Calculated properties

r²SCAN+rVV10 shifted to the HSE06 gap run on thallium yttrium uranium sulfide (Tl₂YUS₄) (space group #10) finished: theoretical absorption edge offset above Eg = 0.20 eV, direct absorption onset at α = 10 μm⁻¹ = 0.99 eV, α_direct at λ = 589 nm = 17 per μm, maximum theoretical PV efficiency for a 0.5-micrometer-thick absorber (direct absorption only) = 22.5 %
r²SCAN shifted to the HSE06 gap run on Cu₂ZnSiTe₂S₂ (space group #5) finished: theoretical absorption edge offset above Eg = 0.10 eV, direct absorption onset at α = 10 μm⁻¹ = 2.66 eV, α_direct at λ = 589 nm = 2.6 per μm, maximum theoretical PV efficiency for a 0.5-micrometer-thick absorber (direct absorption only) = 23.6 %
r²SCAN+rVV10 shifted to the HSE06 gap run on lead platinum chloride (PbPtCl₆) (space group #166) finished: theoretical absorption edge offset above Eg = 0.23 eV, direct absorption onset at α = 10 μm⁻¹ = 3.42 eV, α_direct at λ = 589 nm = 0.00 per μm, maximum theoretical PV efficiency for a 0.5-micrometer-thick absorber (direct absorption only) = 6.9 %
r²SCAN+U shifted to the HSE06 gap run on calcium cobalt iron oxide (Ca₆Co₃FeO₁₂) (space group #5) finished: theoretical absorption edge offset above Eg = 0.18 eV, direct absorption onset at α = 10 μm⁻¹ = 3.64 eV, α_direct at λ = 589 nm = 0.00 per μm, maximum theoretical PV efficiency for a 0.5-micrometer-thick absorber (direct absorption only) = 7.2 %
r²SCAN+rVV10 shifted to the HSE06 gap run on cadmium indium fluoride (Cd₃In₂F₈) (space group #12) finished: theoretical absorption edge offset above Eg = 0.26 eV, direct absorption onset at α = 10 μm⁻¹ = 3.41 eV, α_direct at λ = 589 nm = 0.00 per μm, maximum theoretical PV efficiency for a 0.5-micrometer-thick absorber (direct absorption only) = 6.8 %
r²SCAN+U shifted to the HSE06 gap run on cesium vanadium molybdenum oxide (CsVMo₂O₈) (space group #164) finished: theoretical absorption edge offset above Eg = 0.19 eV, direct absorption onset at α = 10 μm⁻¹ = 3.90 eV, α_direct at λ = 589 nm = 0.00 per μm, maximum theoretical PV efficiency for a 0.5-micrometer-thick absorber (direct absorption only) = 3.1 %
r²SCAN+rVV10 shifted to the HSE06 gap run on barium manganese zirconium sulfide (Ba₂MnZrS₅) (space group #36) finished: theoretical absorption edge offset above Eg = 0.42 eV, direct absorption onset at α = 10 μm⁻¹ = 2.99 eV, α_direct at λ = 589 nm = 1.0 per μm, maximum theoretical PV efficiency for a 0.5-micrometer-thick absorber (direct absorption only) = 17.4 %
r²SCAN+rVV10 shifted to the HSE06 gap run on CsTlNpSe3 (space group P21/m) finished: theoretical absorption edge offset above Eg = 0.22 eV, direct absorption onset at α = 10 μm⁻¹ = 2.14 eV, α_direct at λ = 589 nm = 7.2 per μm, maximum theoretical PV efficiency for a 0.5-micrometer-thick absorber (direct absorption only) = 20.7 %